First-principles data

When the conversion of adsorbed CH₃C(CH)OH and adsorbed oxygen into adsorbed CH₃C(C)OH and adsorbed OH on Ru(0001) is calculated with harmonic transition-state theory on RPBE//rev-vdW-DF2, the log₁₀(k_1/s⁻¹), forward step, per site with θ = 1 for each adsorbed reactant, T = 200 °C is 3.1, the log₁₀(k_1/s⁻¹), forward step, per site with θ = 1 for each adsorbed reactant, T = 300 °C is 5.0, the log₁₀(k_1/s⁻¹), forward step, per site with θ = 1 for each adsorbed reactant, T = 400 °C is 6.4 and the log10 k_b (s⁻¹ per site, unit coverages) at 300 °C is 4.1. We ran harmonic transition-state theory on rev-vdW-DF2 on the loss of one H atom from adsorbed CH₃CH₂OH to the Mo(110) surface, leaving CH₂CH₂OH* and H* (remark: this method missed its lab check on barriers) and found that its log10 of the forward rate constant in s⁻¹ at 200 °C is 7.0, its log10 of the forward rate constant in s⁻¹ at 300 °C is 7.9, its log10 of the forward rate constant in s⁻¹ at 400 °C is 8.5, its log10 k_b (s⁻¹ per site, unit coverages) at 300 °C is 3.0 and its log10 of the reactive sticking probability at 300 °C is -1.1. When the loss of one H atom from adsorbed CHC(CF₃)O to the Rh(211) surface, leaving CC(CF₃)O* and H* is calculated with harmonic transition-state theory on rev-vdW-DF2 (remark: this method missed its lab check on barriers), the log10 of the forward rate constant in s⁻¹ at 200 °C is 13.0, the log10 of the forward rate constant in s⁻¹ at 300 °C is 13.1, the log10 of the forward rate constant in s⁻¹ at 400 °C is 13.1 and the log10 k_b (s⁻¹ per site, unit coverages) at 300 °C is 6.5. When the conversion of adsorbed Ir(CH₂CHCH₂)₂ and adsorbed oxygen into adsorbed Ir(CH₂CHCH₂)(CH₂CHCH) and adsorbed OH on Ir(211) is calculated with harmonic transition-state theory on RPBE//rev-vdW-DF2, the log₁₀(k_1/s⁻¹), forward step, per site with θ = 1 for each adsorbed reactant, T = 200 °C is -3.5, the log₁₀(k_1/s⁻¹), forward step, per site with θ = 1 for each adsorbed reactant, T = 300 °C is -0.7, the log₁₀(k_1/s⁻¹), forward step, per site with θ = 1 for each adsorbed reactant, T = 400 °C is 1.3 and the log10 k_b (s⁻¹ per site, unit coverages) at 300 °C is -0.8.